Simulation summary

[HSE06 (partly with r²SCAN force constants) + T-matrix] beta-CSi, point defect Ca_Si, charge +1, 3 unpaired electrons (remark: not checked against measurements; the defect's scattering is probably a little low; a charged defect's resonance can depend on the cell's size; leaves out scattering by the defect's spin or reorientation; from a small supercell, whose images affect the defect strongly): lowest resonance frequency of phonon scattering from scattering phase shifts, sharp and broad resonances alike = 2.3 THz
[r²SCAN + T-matrix] cubic In₂O₃, point defect Se_O, charge +4, Se relaxed off the site, like an interstitial beside a vacancy (remark: not checked against measurements; the defect's scattering is probably a little low; a charged defect's resonance can depend on the cell's size): lowest resonance frequency of phonon scattering from scattering phase shifts, sharp and broad resonances alike = 1.8 THz
[HSE06 (partly with r²SCAN force constants) + T-matrix] α-Al2O3 [R-3c], Pd on Al's site, charge +1 (remark: not checked against measurements; the defect's scattering is probably a little low; a charged defect's resonance can depend on the cell's size): lowest resonance frequency of phonon scattering from scattering phase shifts, sharp and broad resonances alike = 8.9 THz
[HSE06 (partly with r²SCAN force constants) + T-matrix] MgO, point defect Li_Mg, charge -1 (remark: not checked against measurements; the defect's scattering is probably a little low; a charged defect's resonance can depend on the cell's size): lowest resonance frequency of phonon scattering from scattering phase shifts, sharp and broad resonances alike = 14 THz
[HSE06 (partly with r²SCAN force constants) + T-matrix] diamond cubic Si [Fd-3m], Zr on Si's site, neutral, Zr relaxed off the site (remark: not checked against measurements; from a small supercell, whose images affect the defect strongly): lowest resonance frequency of phonon scattering from scattering phase shifts, sharp and broad resonances alike = 2.4 THz
[HSE06 (partly with r²SCAN force constants) + T-matrix] diamond-cubic Ge [Fd-3m], interstitial Zn, neutral (remark: not checked against measurements; from a small supercell, whose images affect the defect strongly): lowest resonance frequency of phonon scattering from scattering phase shifts, sharp and broad resonances alike = 1.8 THz
[PBEsol (partly with r²SCAN force constants) + T-matrix] c-BN, point defect Co_B, neutral, 2 unpaired electrons (remark: not checked against measurements; leaves out scattering by the defect's spin or reorientation; rough, as its electronic state depends on the k-points; the force constants are rough; sensitive to a small gap between the defect's levels): lowest resonance frequency of phonon scattering from scattering phase shifts, sharp and broad resonances alike = 5.6 THz
[r²SCAN + T-matrix] cassiterite (O₂Sn), point defect Sc_Sn, charge -1 (remark: not checked against measurements; the defect's scattering is probably a little low; a charged defect's resonance can depend on the cell's size): lowest resonance frequency of phonon scattering from scattering phase shifts, sharp and broad resonances alike = 4.2 THz
[r²SCAN + T-matrix] ZnInGaO4 [R3m], La on In's site, ordered model, neutral (remark: not checked against measurements; the real, disordered material conducts heat much less well): lowest resonance frequency of phonon scattering from scattering phase shifts, sharp and broad resonances alike = 1.6 THz
[r²SCAN + T-matrix] monoclinic HfO2 [P21/c], Li on Hf's site, charge -3 (remark: not checked against measurements; the defect's scattering is probably a little low; a charged defect's resonance can depend on the cell's size; the host's anharmonic force constants fit less well than usual; rough, as an atom is too loosely held to be harmonic): lowest resonance frequency of phonon scattering from scattering phase shifts, sharp and broad resonances alike = 4.5 THz
[PBEsol (partly with r²SCAN force constants) + T-matrix] AlSb, point defect Ti_Al, charge -1, 2 unpaired electrons (remark: not checked against measurements; the defect's scattering is probably a little low; a charged defect's resonance can depend on the cell's size; leaves out scattering by the defect's spin or reorientation): lowest resonance frequency of phonon scattering from scattering phase shifts, sharp and broad resonances alike = 1.7 THz
[PBEsol (partly with r²SCAN force constants) + T-matrix] bromellite (BeO), point defect B_O, charge -3 (remark: not checked against measurements; the defect's scattering is probably a little low; a charged defect's resonance can depend on the cell's size): lowest resonance frequency of phonon scattering from scattering phase shifts, sharp and broad resonances alike = 7.8 THz
[r²SCAN + T-matrix] zinc-blende BP, point defect Ta_B, charge +2, Ta relaxed off the site (remark: not checked against measurements): lowest resonance frequency of phonon scattering from scattering phase shifts, sharp and broad resonances alike = 3.0 THz
[HSE06 (partly with r²SCAN force constants) + T-matrix] zinc-blende AlP [F-43m], B on P's site, neutral, 2 unpaired electrons (remark: not checked against measurements; leaves out scattering by the defect's spin or reorientation; rough, as its electronic state depends on the k-points; rough, as an atom is too loosely held to be harmonic): lowest resonance frequency of phonon scattering from scattering phase shifts, sharp and broad resonances alike = 1.9 THz
[r²SCAN + T-matrix] cubic AsB, point defect Mg_B, charge -1 (remark: not checked against measurements): lowest resonance frequency of phonon scattering from scattering phase shifts, sharp and broad resonances alike = 3.3 THz
[PBEsol (partly with r²SCAN force constants) + T-matrix] C [Fd3̄m], point defect Co_C, charge +1 (remark: not checked against measurements; from a small supercell, whose images affect the defect strongly): lowest resonance frequency of phonon scattering from scattering phase shifts, sharp and broad resonances alike = 7.7 THz
[r²SCAN + T-matrix] OZn, point defect Alᵢ, charge +3 (remark: not checked against measurements; the defect's scattering is probably a little low; a charged defect's resonance can depend on the cell's size; rough, as an atom is too loosely held to be harmonic; its structure depends on the supercell's size): lowest resonance frequency of phonon scattering from scattering phase shifts, sharp and broad resonances alike = 1.4 THz
[HSE06 (partly with r²SCAN force constants) + T-matrix] AlN, point defect Ti_Al, charge +1 (remark: not checked against measurements; the defect's scattering is probably a little low; a charged defect's resonance can depend on the cell's size): lowest resonance frequency of phonon scattering from scattering phase shifts, sharp and broad resonances alike = 6.5 THz
[HSE06 (partly with r²SCAN force constants) + T-matrix] InP, point defect B_P, charge -2 (remark: not checked against measurements; the defect's scattering is probably a little low; a charged defect's resonance can depend on the cell's size): lowest resonance frequency of phonon scattering from scattering phase shifts, sharp and broad resonances alike = 3.0 THz
[r²SCAN + T-matrix] monoclinic Ga₂O₃, point defect F_O, threefold (two octahedral Ga neighbors) O site, charge +1 (remark: not checked against measurements; the defect's scattering is probably a little low; a charged defect's resonance can depend on the cell's size): lowest resonance frequency of phonon scattering from scattering phase shifts, sharp and broad resonances alike = 6.5 THz